Calculated properties

r2SCAN molecular dynamics predicts that the recoil ejection of SiI from the surface of Si(100)-(2×1):H surface (one H per dimer atom) after substitution of I for H at 6.8 sites/nm² (kick along the outward normal to the group SiI as a whole, which has 3 Si-Si bonds to the surface and whose Si lies 2.45 Å below the highest atom, 1.18 nm² cell at 0 K, one trajectory after a recoil of 27.43 eV, the departing fragment being the kicked atoms with any ligands that hung on them, less any that have broken away) has a magnetic moment within the departing fragment's atomic spheres at 9.01 fs of 0.00 μ_B, a magnetic moment within the departing fragment's atomic spheres at 18.32 fs of 0.00 μ_B, a magnetic moment within the departing fragment's atomic spheres at 27.76 fs of 0.26 μ_B, a magnetic moment within the departing fragment's atomic spheres at 37.35 fs of 0.21 μ_B, a magnetic moment within the departing fragment's atomic spheres at 47.11 fs of 0.14 μ_B and a magnetic moment within the departing fragment's atomic spheres at 57.09 fs of 0.12 μ_B.

r2SCAN+rVV10 with HSE06 band edges gives a vanadium-for-In substitution in ordered In₀.₇₅Al₀.₂₅As (P-43m) (atomically ordered alloy) (remark: spin-orbit coupling matters here, and is left out; less sure for a partly filled d or f shell; a charge may not be stable; this method missed its lab check) a (+/0) charge transition level above the VBM of 0.05 eV and a (+/0) charge transition level below the CBM of 0.99 eV.

r2SCAN meta-GGA gives P21/c-phase Hf₀.₅Zr₀.₅O₂ with 3.12% of cation sites Al, 3.12% of cation sites Gd and 1.56% of O sites vacant to compensate charge (cell and ions relaxed to zero stress, single Hf₁₅Zr₁₅AlGdO₆₃ SQS cell) (remark: not checked against measurements) a mean electronic dielectric constant of 4.63.

PW6B95-D3(BJ)//ωB97X-D3(BJ) predicts that the gas-phase ligand-exchange reaction RuOF₄ + SiCl₄ → RuOClF₃ + SiCl₃F (remark: not checked against measurements) has a reaction enthalpy ΔHr (298 K) of -93.9 kJ/mol.